Calculated properties

Crystal, Space group, System, Functional, Remark, Result, measured
Al3N2Sb, I-4m2, -, r²SCAN, -, mass density 4.066 g/cm3; average nearest-neighbor distance ⟨dNN⟩ 2.090 angstrom; lattice parameter a 3.087 angstrom; unit-cell edge length c 19.78 angstrom; average Sb-site bond length (4 nearest neighbors) 3.087 angstrom, -
CuAu-I-type PtMn, -, -1.6% uniaxial strain along [001], r²SCAN, -, mass density 14.08 g/cm3; average nearest-neighbor distance ⟨dNN⟩ 2.708 angstrom; shortest Pt–neighbor distance in the first coordination shell 2.708 angstrom; d_max from Pt to its first coordination shell 2.861 angstrom; strain averaged over the two transverse directions 0.706 %, -
Cu3SbS4, P-43m, -, r²SCAN, -, mass density 4.720 g/cm3; average nearest-neighbor distance ⟨dNN⟩ 2.308 angstrom; lattice parameter a 5.372 angstrom; average Sb-site bond length (4 nearest neighbors) 2.454 angstrom, "Cu3SbS4 (famatinite, I-42m): density 4.52 g/cm³ (given as specific gravity)"
KTl2AlF6 (potassium thallium aluminum fluoride), Fm-3m, -, HSE06, -, mass density 5.814 g/cm3; average nearest-neighbor distance ⟨dNN⟩ 2.154 angstrom; lattice parameter a 8.762 angstrom; average K-site bond length (6 nearest neighbors) 2.562 angstrom, -
Hf4PtZn, Cmmm, -, r²SCAN, -, mass density 13.88 g/cm3; average nearest-neighbor distance ⟨dNN⟩ 2.888 angstrom; lattice parameter a 4.524 angstrom; length of lattice vector b 11.37 angstrom; unit-cell edge length c 4.533 angstrom; average Pt-site bond length (12 nearest neighbors) 2.995 angstrom, -
CaMgSe2 (calcium magnesium selenide), P4/mmm, -, r²SCAN, -, mass density 3.917 g/cm3; average nearest-neighbor distance ⟨dNN⟩ 2.866 angstrom; lattice parameter a 4.053 angstrom; unit-cell edge length c 5.736 angstrom; shortest Mg–X distance (X any atom) 2.866 angstrom, -
CsKAuP (cesium potassium gold phosphide), Ama2, -, r²SCAN, -, mass density 5.165 g/cm3; average nearest-neighbor distance ⟨dNN⟩ 2.933 angstrom; lattice parameter a 6.532 angstrom; length of lattice vector b 7.582 angstrom; unit-cell edge length c 10.38 angstrom; average Cs-site bond length (15 nearest neighbors) 3.829 angstrom, -
Sn7STe6, R-3m, -, r²SCAN, -, mass density 6.218 g/cm3; average nearest-neighbor distance ⟨dNN⟩ 3.129 angstrom; lattice parameter a 4.452 angstrom; unit-cell edge length c 76.01 angstrom; average Sn-site bond length (6 nearest neighbors) 3.146 angstrom, -
Mo3TeS8, R-3m, -, r2SCAN+rVV10, -, mass density 4.471 g/cm3; average nearest-neighbor distance ⟨dNN⟩ 2.464 angstrom; lattice parameter a 6.996 angstrom; unit-cell edge length c 17.66 angstrom; mean interatomic distance between tellurium and its 6 nearest neighbouring atoms 2.528 angstrom; mean interatomic distance between molybdenum and its 6 nearest neighbouring atoms 2.459 angstrom, -
Cs2GeF4Br2, I4/mmm, -, HSE06, -, mass density 3.555 g/cm3; average nearest-neighbor distance ⟨dNN⟩ 2.236 angstrom; lattice parameter a 7.505 angstrom; unit-cell edge length c 9.524 angstrom; mean interatomic distance between cesium and its 4 nearest neighbouring atoms 3.079 angstrom, -
YFeOSe2, C2/m, -, PBEsol, -, mass density 6.665 g/cm3; average nearest-neighbor distance ⟨dNN⟩ 2.217 angstrom; lattice parameter a 11.00 angstrom; length of lattice vector b 3.715 angstrom; unit-cell edge length c 7.780 angstrom; angle β between the conventional lattice vectors a and c 92.68 degrees, -
Ti2Ga3N5 (titanium gallium nitride), Imm2, -, PBEsol, -, mass density 5.354 g/cm3; average nearest-neighbor distance ⟨dNN⟩ 1.952 angstrom; lattice parameter a 3.195 angstrom; length of lattice vector b 16.19 angstrom; unit-cell edge length c 4.496 angstrom; average Ti-site bond length (4 nearest neighbors) 1.982 angstrom, -
Zn3MoO6, R-3, -, HSE06, -, mass density 5.844 g/cm3; average nearest-neighbor distance ⟨dNN⟩ 1.925 angstrom; lattice parameter a 8.652 angstrom; unit-cell edge length c 10.21 angstrom; average Zn-site bond length (6 nearest neighbors) 2.145 angstrom, -
MgInZr8Ag2 intermetallic, I4/mmm, -, r²SCAN, -, mass density 6.813 g/cm3; average nearest-neighbor distance ⟨dNN⟩ 3.088 angstrom; lattice parameter a 4.536 angstrom; unit-cell edge length c 25.70 angstrom; average Ag-site bond length (12 nearest neighbors) 3.083 angstrom, -
Au3NbSe4 (gold niobium selenide), P-43m, -, r²SCAN, -, mass density 7.454 g/cm3; average nearest-neighbor distance ⟨dNN⟩ 2.539 angstrom; lattice parameter a 6.061 angstrom; average Nb-site bond length (4 nearest neighbors) 2.509 angstrom, -
K2OsO2Br3Cl, Fmm2, -, HSE06, -, mass density 3.811 g/cm3; average nearest-neighbor distance ⟨dNN⟩ 2.455 angstrom; lattice parameter a 9.057 angstrom; length of lattice vector b 10.41 angstrom; unit-cell edge length c 10.64 angstrom; mean nearest-neighbour distance of Cl 2.393 angstrom, -
ordered TiPtSn0.5Si0.5, R3m, -, r²SCAN, -, mass density 9.551 g/cm3; average nearest-neighbor distance ⟨dNN⟩ 2.541 angstrom; lattice parameter a 4.254 angstrom; unit-cell edge length c 21.06 angstrom; average Sn-site bond length (4 nearest neighbors) 2.672 angstrom, -
HgMnSe2, R3m, -, r²SCAN, not the ground state, mass density 6.221 g/cm3; average nearest-neighbor distance ⟨dNN⟩ 2.594 angstrom; lattice parameter a 4.283 angstrom; unit-cell edge length c 41.67 angstrom; average Mn-site bond length (4 nearest neighbors) 2.575 angstrom, -
Li2LaInO4 (lithium lanthanum indium oxide), I-42m, -, r²SCAN, -, mass density 5.496 g/cm3; average nearest-neighbor distance ⟨dNN⟩ 2.060 angstrom; lattice parameter a 5.404 angstrom; unit-cell edge length c 6.861 angstrom; average In-site bond length (4 nearest neighbors) 2.067 angstrom, -
Zr3NbTi4Ge4 (zirconium niobium titanium germanide), Amm2, -, r²SCAN, -, mass density 6.665 g/cm3; average nearest-neighbor distance ⟨dNN⟩ 2.709 angstrom; lattice parameter a 5.335 angstrom; length of lattice vector b 5.336 angstrom; unit-cell edge length c 14.85 angstrom; mean interatomic distance between niobium and its 5 nearest neighbouring atoms 2.768 angstrom, -
SrPd2SiP, I4mm, -, r²SCAN, -, mass density 6.643 g/cm3; average nearest-neighbor distance ⟨dNN⟩ 2.554 angstrom; lattice parameter a 4.260 angstrom; unit-cell edge length c 9.904 angstrom; average Si-site bond length (5 nearest neighbors) 2.439 angstrom, -
ordered Zn0.5Cd0.5Se, P-4m2, -, HSE06, -, mass density 5.370 g/cm3; average nearest-neighbor distance ⟨dNN⟩ 2.546 angstrom; lattice parameter a 4.171 angstrom; unit-cell edge length c 11.94 angstrom; average Zn-site bond length (4 nearest neighbors) 2.491 angstrom, -
WPd3 intermetallic, P63/mmc, -, r²SCAN, -, mass density 14.05 g/cm3; average nearest-neighbor distance ⟨dNN⟩ 2.686 angstrom; lattice parameter a 5.472 angstrom; unit-cell edge length c 4.586 angstrom; average Pd-site bond length (12 nearest neighbors) 2.764 angstrom, -
GaAl5Sb6 (gallium aluminum antimonide), Pmm2, -, r²SCAN, -, mass density 4.395 g/cm3; average nearest-neighbor distance ⟨dNN⟩ 2.671 angstrom; lattice parameter a 4.370 angstrom; length of lattice vector b 13.11 angstrom; unit-cell edge length c 6.166 angstrom; average Sb-site bond length (4 nearest neighbors) 2.674 angstrom, -
LaY3 intermetallic, Pm-3m, -, PBEsol, -, mass density 5.283 g/cm3; average nearest-neighbor distance ⟨dNN⟩ 3.559 angstrom; lattice parameter a 5.033 angstrom; mean interatomic distance between lanthanum and its 12 nearest neighbouring atoms 3.559 angstrom; mean interatomic distance between yttrium and its 12 nearest neighbouring atoms 3.559 angstrom, -
ZrHf2B6 (zirconium hafnium boride), P6/mmm, -, r²SCAN, -, mass density 9.467 g/cm3; average nearest-neighbor distance ⟨dNN⟩ 2.042 angstrom; lattice parameter a 5.448 angstrom; unit-cell edge length c 3.501 angstrom; average Zr-site bond length (12 nearest neighbors) 2.528 angstrom, -
Ba2MgS3 (barium magnesium sulfide), P-3m1, -, HSE06, -, mass density 4.025 g/cm3; average nearest-neighbor distance ⟨dNN⟩ 2.959 angstrom; lattice parameter a 4.242 angstrom; unit-cell edge length c 10.46 angstrom; average Ba-site bond length (6 nearest neighbors) 3.127 angstrom, -
ordered Sc0.25Ga0.25Al0.5N, P-42m, -, PBEsol, -, mass density 4.017 g/cm3; average nearest-neighbor distance ⟨dNN⟩ 1.938 angstrom; lattice parameter a 4.511 angstrom; unit-cell edge length c 4.563 angstrom; average Sc-site bond length (4 nearest neighbors) 2.052 angstrom, -
ordered Pt3Te1.5Se0.5, R3, -, r²SCAN, -, mass density 13.11 g/cm3; average nearest-neighbor distance ⟨dNN⟩ 2.621 angstrom; lattice parameter a 6.694 angstrom; unit-cell edge length c 15.98 angstrom; average Pt-site bond length (8 nearest neighbors) 2.756 angstrom, -
TiZr5N6 (titanium zirconium nitride), P4/mmm, -, PBEsol, -, mass density 7.111 g/cm3; average nearest-neighbor distance ⟨dNN⟩ 2.209 angstrom; lattice parameter a 3.187 angstrom; unit-cell edge length c 13.52 angstrom; average Ti-site bond length (6 nearest neighbors) 2.224 angstrom, -
LuCaPO, R-3m, -, r²SCAN, -, mass density 5.494 g/cm3; average nearest-neighbor distance ⟨dNN⟩ 2.360 angstrom; lattice parameter a 4.189 angstrom; unit-cell edge length c 31.27 angstrom; average Ca-site bond length (7 nearest neighbors) 3.020 angstrom, -
Ta3Mo5 intermetallic, Im-3m, -, r²SCAN, -, mass density 12.96 g/cm3; average nearest-neighbor distance ⟨dNN⟩ 2.771 angstrom; lattice parameter a 6.400 angstrom; average Ta-site bond length (8 nearest neighbors) 2.771 angstrom, -